Simulation summary

LaNi9In2 (space group P4/mbm), (100) surface, 8.2 Å film by AM05 (remark: doubtful) => work function φ 4.27 eV